Calculations on tetragonal CsInSe$_{2}$ (I-4m2, No. 119) with GGA-PBEsol (remark: without LO-TO splitting) yield an ω$_{max}$(Γ) of 216 cm-1.
With LDA (VWN), we obtain for V2CP2 (C2/m) a calculated bandgap energy of 0.00 eV.
Calculations on trigonal ReTiMoS$_{6}$ (P3m1, No. 156) with HSE06+D3(BJ) (remark: doubtful: the cell isn't fully relaxed) yield a magnetic moment of 0.06 μ_B/atom.
With vdW-DF3-opt2, we obtain for orthorhombic MgHf$_{2}$O$_{5}$ (Cmcm, No. 63) a calculated E$_{g}$^dir of 4.767 eV.
Calculations on tetragonal Cs$_{2}$NbF$_{4}$ (I4/mmm, No. 139) with WC yield a density of states within about 0.2 eV of the Fermi energy of 0.770 states/eV per atom.
Calculations on stannite Ag$_{2}$CdGeSe$_{4}$ with GGA-PBEsol yield a K$_{0}$ of 56 GPa.
With MACE-MPA-0 (machine-learned potential), we obtain for orthorhombic TiNb$_{5}$ (Cmmm, No. 65) (pressure: 7.5 GPa) a softest optical mode frequency at q = 0 (negative if unstable) of 99.89 cm-1.
With GGA-PBEsol, we obtain for tetragonal K$_{4}$OI$_{2}$ (I4/mmm, No. 139) a D$_{calc}$ of 2.972 g/cc, a ⟨d$_{NN}$⟩ of 2.863 Å, a unit-cell parameter a of 5.242 Å, a lattice parameter c of 17.33 Å and a mean distance between the K site and its first-shell neighbors of 2.598 Å.
Calculations on trigonal AlBP$_{2}$ (P3m1, No. 156) (pressure: 10 GPa) with r²SCAN yield a calculated bandgap energy of 0.45 eV.
With HISS, we obtain for monoclinic InGa$_{2}$NAs$_{2}$ (Cm, No. 8) a calculated bandgap energy of 0.00 eV.
Calculations on LuInW2O8 (P-3m1) with HSE yield a calculated bandgap energy of 5.27 eV.
With PET-OMat-S (machine-learned potential), we obtain for Ta4Cr3 (P6/mmm) (remark: without LO-TO splitting) an ω$_{max}$(Γ) of 312 cm-1.
With SevenNet-l3i5+D3(BJ) (machine-learned potential), we obtain for trigonal In$_{2}$Ga$_{4}$PBi$_{5}$ (P3m1, No. 156) (remark: without LO-TO splitting) an ω$_{max}$(Γ) of 337 cm-1.
Calculations on NbZn2Ga (P4/mmm) (-0.75% uniaxial strain along [100]) with PET-OMat-S (machine-learned potential) yield a volume of 15.4 Å³/atom.
Calculations on As2Te5 (Fdd2) with PET-MAD-S 1.6 (machine-learned potential) yield a formation energy per atom of 0.07 eV per atom.
With optB88-vdW, we obtain for cubic WFeCoSi (F-43m, No. 216) a softest optical mode frequency at q = 0 (negative if unstable) of 174.9 cm-1.